First-principles data

[HISS] C dangling bond (backed by three Si, a C adatom over a second-layer C) with added F near the interface of nitrided SiO2 on the polar faces of 4H-SiC, 0.4 Å into the amorphous SiO2 from interface 1, the Si face, (0001), of 4H-SiC against nitrided SiO2 (remark: one site in one model; a metastable level in HSE06; a lower structure may be missing; the same calculation in HSE06 missed its lab check): position of the +2/+1 charge transition level relative to the valence-band maximum of 4H-SiC = 1.38 eV